First-principles data

gallium nitride, (B_Ga–Va_Ga) defect complex, charge 0, C1 symmetry, local vibrational mode: the highest of 6; r2SCAN meta-GGA (remark: the ground state's spin is unsure); fractional contribution of the defect's boron atom to the kinetic energy of the mode 0.51; squared amplitude of the normalised mass-weighted eigenvector on one N atom at a distance of 1.59 Å from the defect B 0.19; squared amplitude of the normalised mass-weighted eigenvector on one N atom at a distance of 1.67 Å from the defect B 0.07; KE(N)/KE(mode) for N at 1.65 Å from defect B (higher ratio of 2 such atoms) 0.07; mode kinetic energy fraction on N at 1.65 Å from the defect B atom (lower value of 2 such neighbors) 0.05; angle between the c axis and the displacement of the defect B atom 67 deg
cubic Y2O3 [Ia-3], Ge on Y's site next to N on O's site, charge +1, C1 symmetry, local vibrational mode: the highest of 4; r2SCAN meta-GGA; fractional contribution of the defect's nitrogen atom to the kinetic energy of the mode 0.35; squared amplitude of the normalised mass-weighted eigenvector on one O atom at a distance of 3.03 Å from the defect N 0.33; squared amplitude of the normalised mass-weighted eigenvector on one O atom at a distance of 2.85 Å from the defect N 0.21; kinetic energy fraction of the mode localized on a Ge neighbor at 1.86 Å from the defect N 0.03; angle between ⟨111⟩ and the displacement of the defect N atom 8 deg
gallium arsenide, (Ga_As–Si_As) defect complex, charge -1, Cs symmetry, local vibrational mode: the highest of 3; r2SCAN meta-GGA (remark: the structure may be metastable in r2SCAN); fractional contribution of the defect's silicon atom to the kinetic energy of the mode 0.79; higher of the kinetic energy distribution (KED) fractions for the 2 gallium atoms 2.38 Å from the defect's silicon 0.10; fraction of the mode's kinetic energy on a Ga atom 2.38 Å from the defect's Si atom (smaller fraction of 2 such atoms) 0.10; angle between ⟨110⟩ and the displacement of the defect Si atom 0 deg
aluminum arsenide, (C_As–Hᵢ) defect complex, charge -2, C2v symmetry, local vibrational mode: the 8th highest of 14, mostly of atoms other than the defect's H and C, in a phonon gap; r2SCAN meta-GGA; KE(Al)/KE(mode) for Al at 1.98 Å from defect C (higher ratio of 2 such atoms) 0.18; mode kinetic energy fraction on Al at 1.98 Å from the defect C atom (lower value of 2 such neighbors) 0.18; KE(Al)/KE(mode) for Al at 1.79 Å from defect H (higher ratio of 2 such atoms) 0.10; mode kinetic energy fraction on Al at 1.79 Å from the defect H atom (lower value of 2 such neighbors) 0.09
rutile GeO2 [P42/mnm], As on Ge's site next to interstitial H, charge 0, C1 symmetry, local vibrational mode: the 2nd highest of 2, a bend or wag of H across its bond to O; r2SCAN meta-GGA; fractional contribution of the defect's hydrogen atom to the kinetic energy of the mode 0.95; squared amplitude of the normalised mass-weighted eigenvector on one O atom at a distance of 0.98 Å from the defect H 0.04; angle between the c axis and the displacement of the defect H atom 76 deg
indium phosphide, (Cd_In–P_In) defect complex, charge +1, Cs symmetry, local vibrational mode: the highest of 9 found about its light atoms; r2SCAN meta-GGA (remark: further local modes may be missing); fractional contribution of the defect's phosphorus atom to the kinetic energy of the mode 0.62; modal kinetic energy fraction (one P at 2.23 Å from the defect P) 0.24; maximum single-atom fractional contribution to the kinetic energy of the mode among the 3 phosphorus atoms 2.27 Å from the defect's phosphorus atom 0.04; E_kin(atom)/E_kin(mode) for P at 2.27 Å from the defect P (rank 2 of 3 such atoms, largest share first) 0.03; proportion of the mode's vibrational kinetic energy localized on one P neighbor 2.27 Å from the P of the defect (3rd highest of 3 such neighbors) 0.03; angle between ⟨111⟩ and the displacement of the defect P atom 9 deg
germanium, (C_Ge–Hᵢ) defect complex, at the measured lattice, charge 0, C3v symmetry, local vibrational mode: the 3rd highest of 4, 2-fold degenerate; r2SCAN meta-GGA; fractional contribution of the defect's carbon atom to the kinetic energy of the mode 0.85; fractional contribution of the defect's hydrogen atom to the kinetic energy of the mode 0.06; fraction of the mode's kinetic energy on a Ge atom 2.06 Å from the defect's C atom (largest fraction among 3 such atoms) 0.03; kinetic energy fraction of the mode localized on the 2nd largest contributor of the 3 Ge neighbors at 2.06 Å from the defect C 0.03; mode KE fraction on one Ge at 2.06 Å from defect C (3rd highest of 3 values) 0.03
4H-silicon carbide [P6₃mc, no. 186], (B_Si–Mg_Si) defect complex, 4H polytype, charge -1, C1 symmetry, local vibrational mode: the 2nd highest of 3, in a phonon gap; r2SCAN meta-GGA (remark: the ground state's spin is unsure); higher of the kinetic energy distribution (KED) fractions for the 2 carbon atoms 1.76 Å from the defect's boron 0.39; fraction of the mode's kinetic energy on a C atom 1.76 Å from the defect's B atom (smaller fraction of 2 such atoms) 0.20; fractional contribution of the defect's boron atom to the kinetic energy of the mode 0.11